First-principles data

(10-10) CoPtCu4 surface in P-3m1, no. 164, slab thickness = 4.5 Å
functional: PET-OMat-S (machine-learned potential)
surface energy: 1.69 J/m2

(11-20) SrAgIn2 surface in R-3m, no. 166, slab thickness = 4.7 Å
functional: DFT-HSE06
remark: doubtful: it includes the strain energy of another functional's geometry
surface energy: 0.62 J/m2

(001) FrGaS2 surface in C2/c, no. 15, slab thickness = 8.2 Å
functional: DFT-r2SCAN
surface energy: 0.43 J/m2

(10-10) silver fluoride surface in P6_3/mmc, no. 194, slab thickness = 13.2 Å
functional: DFT-HSE06
remark: doubtful: it includes the strain energy of another functional's geometry
surface energy: 0.29 J/m2

(10-10) Mg2Rh surface in P-62m, no. 189, slab thickness = 19.4 Å
functional: HSEsol
remark: doubtful: it includes the strain energy of another functional's geometry
surface energy: 1.28 J/m2

(11-20) CaLaPd2As2 surface in P-3m1, no. 164, slab thickness = 4.3 Å
functional: DFT-PBEsol
surface energy: 1.24 J/m2

(11-20) ordered Cd0.6Hg0.4Se0.2Te0.8 surface in R3m, no. 160, slab thickness = 4.5 Å
functional: PET-OMAD-S (machine-learned potential)
surface energy: 0.19 J/m2

(110) Cs3H2F surface in I4/mmm, no. 139, slab thickness = 6.1 Å
functional: DFT-PBEsol
surface energy: 0.10 J/m2

(010) TiAlV2C4 surface in C2/m, no. 12, slab thickness = 5.9 Å
functional: DFT-r2SCAN
surface energy: 3.04 J/m2

(10-10) Rb2AgCoCl6 surface in P-3m1, no. 164, slab thickness = 11.8 Å
functional: WC
surface energy: 0.15 J/m2

(010) Ca2Fe2Ge2N surface in C2/m, no. 12, slab thickness = 5.9 Å
functional: DFT-HSE06
remark: doubtful: it includes the strain energy of another functional's geometry
surface energy: 0.37 J/m2

Cr5Co in Cmmm, (100) surface, 7.9 Å film
functional: DFT-r2SCAN
remark: doubtful: it includes the strain energy of another functional's geometry
surface energy: 2.92 J/m2